First-principles data

compound & space group & measured & theory & result \\
\hline
ThK2SeS2 & C2/m, No. 12 & - & r2SCAN+rVV10 shifted to the HSE06 gap & refractive index at 589 nm at 8° to the c axis 2.15; n(589 nm) nearly ⊥ bc 2.25; refractive index for 589 nm light polarised parallel to the b-axis 2.26 \\
C9H11Cd2NO13 & P-1, No. 2 & - & r2SCAN+rVV10 shifted to the HSE06 gap & n(589 nm) nearly ⊥ bc 1.63; RI at 589 nm (vibration direction 23° from b) 1.81; refractive index at 589 nm at 24° to the c axis 1.85 \\
dilithium 4,4'-biphenyldicarboxylate (C14H8Li2O4) & - & - & r2SCAN+rVV10 shifted to the HSE06 gap & refractive index at 589 nm at 20° to the c axis 1.66; refractive index for 589 nm light polarised parallel to the b-axis 1.90; n (λ = 589 nm, E at 12° to a) 2.36 \\
Er2DySmN4 & P2/m, No. 10 & - & r2SCAN shifted to the HSE06 gap & refractive index at 589 nm nearly normal to the ab plane 2.88; n (λ = 589 nm, E at 3° to a) 2.88; refractive index for 589 nm light polarised parallel to the b-axis 2.89 \\
dihydroxyaluminum sodium carbonate (NaAl(CO3)(OH)2) & Imma, No. 74 & refractive index = 1.53 (dawsonite) & r2SCAN shifted to the HSE06 gap & na(589 nm) 1.56; refractive index for 589 nm light polarised parallel to the b-axis 1.48; n (E ∥ c, λ = 589 nm) 1.60 \\
Nb2Mn4O9 & P-3c1, No. 165 & - & r2SCAN+U shifted to the HSE06 gap & ordinary refractive index at 589 nm 2.29; n (E ∥ c, λ = 589 nm) 2.18 \\
In3AsSe6 & P-1 & - & r2SCAN+rVV10 shifted to the HSE06 gap & refractive index at 589 nm at 43° to the c axis 3.40; n (λ = 589 nm, E at 40° to a) 3.72; RI at 589 nm (vibration direction 21° from b) 4.05 \\
La2MgZnSe5 & Cmc21 & - & r2SCAN shifted to the HSE06 gap & na(589 nm) 3.03; refractive index for 589 nm light polarised parallel to the b-axis 2.99; n (E ∥ c, λ = 589 nm) 3.04 \\
SrAgFe2Cl8 & C2/m & - & r2SCAN+U+rVV10 shifted to the HSE06 gap & refractive index for 589 nm light polarised parallel to the b-axis 1.57; refractive index at 589 nm at 46° to the c axis 1.78; n (λ = 589 nm, E at 16° to a) 2.25 \\
RhNaF4 & P21/c, No. 14 & - & r2SCAN shifted to the HSE06 gap & n (λ = 589 nm, E at 3° to a) 1.71; refractive index for 589 nm light polarised parallel to the b-axis 1.73; refractive index at 589 nm nearly normal to the ab plane 1.82 \\
CdCu2I3Br & Cm, No. 8 & - & r2SCAN+rVV10 shifted to the HSE06 gap & n (λ = 589 nm, E at 38° to a) 2.26; refractive index for 589 nm light polarised parallel to the b-axis 2.31; refractive index at 589 nm at 36° to the c axis 2.31 \\
NbBa2O3N & Cmcm, No. 63 & - & r2SCAN shifted to the HSE06 gap & na(589 nm) 2.31; refractive index for 589 nm light polarised parallel to the b-axis 2.53; n (E ∥ c, λ = 589 nm) 2.39 \\
ZrTlKTe3 & P21/m, No. 11 & - & r2SCAN+rVV10 shifted to the HSE06 gap & refractive index for 589 nm light polarised parallel to the b-axis 2.75; n (λ = 589 nm, E at 29° to a) 3.24; refractive index at 589 nm at 34° to the c axis 3.49 \\
SrBi3O4Cl3 & I4mm & - & r2SCAN+rVV10 shifted to the HSE06 gap & ordinary refractive index at 589 nm 2.39; n (E ∥ c, λ = 589 nm) 2.37 \\
Ag2MoO4 & Cm & - & r2SCAN shifted to the HSE06 gap & n (λ = 589 nm, E at 26° to a) 2.27; refractive index for 589 nm light polarised parallel to the b-axis 2.38; refractive index at 589 nm at 42° to the c axis 2.40 \\
AgBaBSe3 & C2/m, No. 12 & - & r2SCAN+rVV10 shifted to the HSE06 gap & refractive index at 589 nm at 6° to the c axis 2.48; n(589 nm) nearly ⊥ bc 2.79; refractive index for 589 nm light polarised parallel to the b-axis 3.01 \\
AuAgSe4 & P2/c, No. 13 & - & r2SCAN shifted to the HSE06 gap & n(589 nm) nearly ⊥ bc 3.01; refractive index for 589 nm light polarised parallel to the b-axis 3.43; refractive index at 589 nm at 7° to the c axis 4.30 \\
Tl3TeCl & C2/m, No. 12 & - & r2SCAN+rVV10 shifted to the HSE06 gap & refractive index at 589 nm at 39° to the c axis 3.78; refractive index for 589 nm light polarised parallel to the b-axis 4.15; n (λ = 589 nm, E at 14° to a) 5.03 \\
BaCo4InO7 & P1 & - & r2SCAN+U shifted to the HSE06 gap & n (λ = 589 nm, E at 41° to a) 2.02; RI at 589 nm (vibration direction 49° from b) 2.21; refractive index at 589 nm at 36° to the c axis 2.30 \\
Cu2TeCl2 & P-1, No. 2 & - & r2SCAN+rVV10 shifted to the HSE06 gap & n (λ = 589 nm, E at 29° to a) 2.11; refractive index at 589 nm at 28° to the c axis 2.34; RI at 589 nm (vibration direction 59° from b) 3.03 \\
MnInWO6 & P42nm & - & r2SCAN+U shifted to the HSE06 gap & ordinary refractive index at 589 nm 2.36; n (E ∥ c, λ = 589 nm) 2.66 \\
TiLa2CaO6 & R-3, No. 148 & - & r2SCAN shifted to the HSE06 gap & ordinary refractive index at 589 nm 2.15; n (E ∥ c, λ = 589 nm) 2.10 \\
KNa2RuCl6 & R3 & - & r2SCAN+rVV10 shifted to the HSE06 gap & ordinary refractive index at 589 nm 1.81; n (E ∥ c, λ = 589 nm) 1.87 \\
MgP3O9 & Cc, No. 9 & - & r2SCAN shifted to the HSE06 gap & n (λ = 589 nm, E at 63° to a) 0.39; refractive index at 589 nm at 24° to the c axis 1.39; refractive index for 589 nm light polarised parallel to the b-axis 1.51 \\